DFT results

cubic Laves phase NbCo2 was studied in LDA (VWN), where its density of states within about 0.2 eV of the Fermi energy equals 1.626 states/eV per atom and its maximum spin magnetic moment on a single atom equals 0.000 Bohr magnetons.
Within GGA-PBEsol, a 2D sheet of VWS2Se2 (+4% uniaxial strain in its plane, at right angles to a shortest lattice vector) is found to have a density of states within about 0.2 eV of the Fermi energy of 0.550 states/eV per atom, a strain energy E_s of 15.20 meV per atom and a 2D uniaxial stress σ (positive in tension) of 4.077 N/m.
Within r²SCAN, RuFe (Cmmm) (at 16 GPa) is found to have a density of states within about 0.2 eV of the Fermi energy of 0.806 states/eV per atom, an average Fermi velocity of 4.669 10⁵ m/s, a DOS spin polarization near E_F of 18.42 % and a maximum spin magnetic moment on a single atom of 2.918 Bohr magnetons.
AlBNAs (Cm) (on the lattice of AlBNP) was studied in r²SCAN+rVV10, where its density of states within about 0.2 eV of the Fermi energy equals 0.103 states/eV per atom.
Within GGA-PBE, ordered Ta0.5Nb0.5N (Pmma) is found to have a density of states within about 0.2 eV of the Fermi energy of 0.186 states/eV per atom.
ThP2 (P4/nmm) was studied in r²SCAN+SOC, where its density of states within about 0.2 eV of the Fermi energy equals 0.400 states/eV per atom.
Pt3NiAl4 (R3) (+1% uniaxial strain along [1-100]) was studied in GGA-PBEsol (remark: doubtful), where its density of states within about 0.2 eV of the Fermi energy equals 0.193 states/eV per atom.
Within GGA-PBEsol, a 2D sheet of HfTaSe2Te2 (+1% uniaxial strain along a shortest lattice vector) is found to have a density of states within about 0.2 eV of the Fermi energy of 0.463 states/eV per atom, a strain energy E_s of 0.777 meV per atom and a 2D uniaxial stress σ (positive in tension) of 0.657 N/m.
Within r²SCAN, ordered Si0.5Ge0.125Sn0.375 (R3m) is found to have a density of states within about 0.2 eV of the Fermi energy of 0.144 states/eV per atom.
Within GFN1-xTB (tight binding), carborundum (R3m) (at 9 GPa) is found to have a density of states within about 0.2 eV of the Fermi energy of 0.146 states/eV per atom.
Sn2GeC (Cm) was studied in GGA-PBE, where its density of states within about 0.2 eV of the Fermi energy equals 0.434 states/eV per atom and its average Fermi velocity equals 6.144 10⁵ m/s.
Within PBE+rVV10L, Ru2Br3I3 (Amm2) is found to have a density of states within about 0.2 eV of the Fermi energy of 0.761 states/eV per atom.
Within GGA-PBE, ordered Ti2Ga0.5Al0.5C (P-6m2) is found to have a density of states within about 0.2 eV of the Fermi energy of 0.339 states/eV per atom.
ScNi3 (Pm-3m) (on the lattice of ScPd3) was studied in LDA, where its density of states within about 0.2 eV of the Fermi energy equals 1.397 states/eV per atom, its average Fermi velocity equals 1.715 10⁵ m/s, its DOS spin polarization near E_F equals -31.94 % and its maximum spin magnetic moment on a single atom equals 0.155 Bohr magnetons.
Within revPBE, Ce4AuPdCu2 (Pmmm) is found to have a density of states within about 0.2 eV of the Fermi energy of 2.285 states/eV per atom.
Within PBE+D3(BJ), NbWS3Se (P3m1) (+2.4% biaxial strain in the (0001) plane, other dimensions held) (remark: doubtful: the average over energy may be far from the value at the Fermi level itself, and can even change the other way) is found to have a density of states within about 0.2 eV of the Fermi energy of 0.471 states/eV per atom.
TiTaCoAl3 (Amm2) (+2.25% biaxial strain in the (010) plane, other dimensions held) was studied in vdW-DF-cx, where its density of states within about 0.2 eV of the Fermi energy equals 0.490 states/eV per atom, its strain energy E_s equals 14.10 meV per atom and its mean biaxial stress (tension positive) equals 6.404 GPa.
Within GGA-PBEsol, W2PtAl5 (P4/mmm) is found to have a density of states within about 0.2 eV of the Fermi energy of 0.520 states/eV per atom.
HfGe2 (Cmcm) (+1% biaxial strain in the (001) plane, other dimensions held) was studied in r²SCAN, where its density of states within about 0.2 eV of the Fermi energy equals 0.270 states/eV per atom, its strain energy E_s equals 2.818 meV per atom and its mean biaxial stress (tension positive) equals 2.667 GPa.
Pd3Ni3GeSi2 (P-6) (at 16 GPa) was studied in GGA-PBEsol, where its density of states within about 0.2 eV of the Fermi energy equals 0.224 states/eV per atom.
Within GGA-PBEsol, Pt2Si (P63/mmc) (at 3 GPa) is found to have a density of states within about 0.2 eV of the Fermi energy of 0.424 states/eV per atom.
Within GFN1-xTB (tight binding), W2ZrS6 (P3m1) (-1.5% biaxial strain in the (0001) plane, other dimensions held) is found to have a density of states within about 0.2 eV of the Fermi energy of 0.138 states/eV per atom, a strain energy E_s of 5.759 meV per atom and a mean biaxial stress (tension positive) of -3.500 GPa.
Within r²SCAN, Fe3SO6 (R3) (at 5 GPa) is found to have a density of states within about 0.2 eV of the Fermi energy of 0.502 states/eV per atom, a DOS spin polarization near E_F of -82.93 % and a maximum spin magnetic moment on a single atom of 3.843 Bohr magnetons.
Within GGA-PBE, HfWTi3C5 (R3m) (-0.5% biaxial strain in the (0001) plane) is found to have a density of states within about 0.2 eV of the Fermi energy of 0.229 states/eV per atom, a strain energy E_s of 0.983 meV per atom and a mean biaxial stress (tension positive) of -2.880 GPa.
ordered In0.5Ga0.5FeO3 (P-3m1) (spins ferromagnetic) was studied in LDA, where its density of states within about 0.2 eV of the Fermi energy equals 0.599 states/eV per atom, its DOS spin polarization near E_F equals -81.75 % and its maximum spin magnetic moment on a single atom equals 2.070 Bohr magnetons.
Within GGA-PBEsol, Na4PtO4 (I4/m) is found to have a density of states within about 0.2 eV of the Fermi energy of 1.028 states/eV per atom.
Sn3Ge2Si (Cm) was studied in LAK, where its density of states within about 0.2 eV of the Fermi energy equals 0.023 states/eV per atom.
Within optB88-vdW, Hf3Nb2C5 (R-3m) is found to have a density of states within about 0.2 eV of the Fermi energy of 0.297 states/eV per atom.
Within SCAN, B2NAs (R3m) (on the lattice of B2NP) is found to have a density of states within about 0.2 eV of the Fermi energy of 0.053 states/eV per atom.
Within BLYP, LaPt2GeSi (Pmm2) (+4.5% biaxial strain in the (100) plane, other dimensions held) is found to have a density of states within about 0.2 eV of the Fermi energy of 0.573 states/eV per atom.
BaPd2PAs (P4mm) (+4.5% shear strain between [001] and [100]) was studied in r²SCAN+rVV10, where its density of states within about 0.2 eV of the Fermi energy equals 0.315 states/eV per atom.
AuGaSeTe (R3m) (+0.5% biaxial strain in the (0001) plane) was studied in AM05, where its density of states within about 0.2 eV of the Fermi energy equals 0.176 states/eV per atom, its average Fermi velocity equals 3.380 10⁵ m/s, its strain energy E_s equals 0.477 meV per atom and its mean biaxial stress (tension positive) equals 0.551 GPa.